[PET-OMAD-S (machine-learned potential)] La2YScGa4 (space group No. 123): lowest optical phonon at the zone centre (negative if imaginary) = 29.50 cm⁻¹
[DFT-HSE06] ScB3N4 (space group No. 38), Ima2 ordering: median energy of the optical transitions = 8.650 eV
[DFT-r2SCAN] chi-WCo3, +2.4% equibiaxial strain in (0001), other strain components zero: net moment = 0.46 μB/atom
[DFT-PBEsol] LiNi3C (space group No. 221): density = 6.345 g/cm³, mean distance to the nearest neighbour = 2.008 Å, lattice constant a = 3.709 Å, mean distance from the Ni site to its 2 nearest neighbours = 1.855 Å
[r2SCAN+D3(BJ)] V2Pt3S4Se6 (space group No. 156): density of states within about 0.4 eV of the Fermi level = 0.422 states/eV per atom, spin polarisation near the Fermi level = 68.00 %, largest spin moment on one atom = 1.487 μB
[rVV10] MnMoS4Cl (space group No. 129): density = 2.989 g/cm³, mean distance to the nearest neighbour = 2.219 Å, lattice constant a = 8.030 Å, lattice constant c = 5.420 Å, mean distance from the Mn site to its 5 nearest neighbours = 2.351 Å
[DFT-HSE06] MnWCr10 (space group No. 2): energy of formation = 1.06 eV/atom
[DFT-HSE06] Zn8SeTe7 (space group No. 25), under +2.4% shear between [100] and [001]: onset of strong absorption (10 per μm) = 3.215 eV, reflectance at 589 nm = 24.44 %, refractive index at 589 nm = 2.955, refractive index at 193 nm = 1.655
[SevenNet-0 (machine-learned potential)] Ir7GeSi6 (space group No. 123): energy of formation = -0.44 eV/atom
[DFT-PBEsol] FeS2I (space group No. 12), +3% (001) biaxial strain: net moment = 0.00 μB/atom
[MACE-MPA-0 (machine-learned potential)] FeNi8Au2 (space group No. 12): shear modulus (Hill average) = 67.41 GPa, Young's modulus (Hill average) = 179.7 GPa, Poisson's ratio (Hill average) = 0.333, longitudinal speed of sound in a polycrystal = 4.893 km/s, transverse speed of sound in a polycrystal = 2.449 km/s, elastic Debye temperature = 353.9 K
[PBEsol+DMFT] Co3Pt (space group No. 139): largest lasting moment of a d shell in the paramagnet = 0.898 μB, largest instantaneous moment of a d shell = 1.673 μB, mass enhancement of the quasiparticles = 2.350
[PET-OMat-S (machine-learned potential)] ScHfMn4 (space group No. 123): lowest optical phonon at the zone centre (negative if imaginary) = 86.79 cm⁻¹
[SevenNet-l3i5 (machine-learned potential)] NiCo2CuSn4 (space group No. 12): energy of formation = -0.07 eV/atom
[DFT-PBEsol] HfMoN2 (space group No. 187), -1.5% (10-10) biaxial strain: density of states within about 0.2 eV of the Fermi level = 0.368 states/eV per atom, energy relative to the unstrained cell = 7.633 meV/atom, mean in-plane stress, positive in tension = -7.192 GPa
[rVV10] C10H10Br2N2 (space group No. 2), under 4 GPa pressure: lowest optical phonon at the zone centre (negative if imaginary) = -28.12 cm⁻¹